Calculated properties

formula & space group & method & remark & magnetic moment per atom [Bohr magnetons per atom] \\
\hline
Na$_{4}$Hf$_{2}$Si$_{3}$O$_{12}$ & R$\bar{3}$c & r²SCAN & - & 0.0 \\
Cr4Ni15Ga & I4/m & r²SCAN & - & 0.1 \\
Bi$_{2}$(TeO$_{3}$)$_{3}$ & P2$_{1}$/c & HSEsol & - & 0.0 \\
Ca$_{5}$Ge$_{3}$O & I4/mcm & r²SCAN & - & 0.0 \\
PtSc$_{6}$S$_{4}$ & Cmcm & r²SCAN & - & 0.0 \\
MgSb$_{4}$Se$_{7}$ & C2/m & r2SCAN+rVV10 & - & 0.0 \\
Y$_{5}$Si$_{2}$As$_{2}$ & Cmce & r²SCAN & - & 0.0 \\
ScCoSi & Pnma & PBEsol & - & 0.0 \\
Pr$_{3}$Ni$_{4}$Ge$_{4}$ & Immm & r²SCAN & 4f moments left out & 0.0 \\
PtGe2 & Fm-3m & r²SCAN & - & 0.0 \\
Cs$_{5}$P$_{2}$I & I4/mcm & r2SCAN+rVV10 & - & 0.0 \\
Ag$_{16}$Hg$_{7}$PdGe$_{8}$O$_{32}$ & P1 & r²SCAN & - & 0.0 \\
Li$_{2}$Zr$_{4}$O$_{9}$ & P$\bar{3}$c1 & HSE06 & - & 0.0 \\
SrCa5Pb2Br16 & Cm & HSEsol & - & 0.0 \\
Hf15IrGe16 & Cm & PBEsol & - & 0.0 \\
Sr$_{3}$Rh$_{4}$Sn$_{4}$ & I$\bar{4}$3m & r²SCAN & - & 0.0 \\
Fe3Ni & Cmmm & r²SCAN & - & 2.2 \\
Na2LiAlH6 & Fm-3m & HSE06 & - & 0.0 \\
CaY$_{2}$S$_{4}$ & Pnma & r²SCAN & - & 0.0 \\
ZrTi2N & C2/m & r²SCAN & - & 0.0 \\
Bi3InTe6 & R3m & r2SCANh & - & 0.0 \\
CdBe$_{4}$Te$_{5}$ & I$\bar{4}$ & HSE06+D3 & - & 0.0 \\
CuSiPSe & R3m & r2SCAN+rVV10 & - & 0.0 \\
CaLaAuSi3 & Fmmm & r²SCAN & - & 0.0 \\
Cu$_{2}$BeGeSe$_{4}$ & I$\bar{4}$2m & r²SCAN & - & 0.0 \\
GdLu$_{3}$O$_{6}$ & Ibca & r²SCAN & the magnetic order is undecided & 0.7 \\
ε-Ag$_{2}$V$_{4}$O$_{11}$ & - & r²SCAN & - & 0.0 \\
CuIn5S8 & F-43m & r2SCAN+rVV10 & - & 0.0 \\
Pd$_{5}$SbSe & P4/mmm & r²SCAN & - & 0.0 \\
Ni$_{5}$Pd$_{4}$ & I4/mmm & r²SCAN & - & 0.6 \\
Lu$_{15}$AlO$_{16}$Se$_{8}$ & Cm & r2SCANh & - & 0.0 \\
CdAl$_{2}$Br$_{8}$ & Pc & r2SCAN+rVV10 & - & 0.0 \\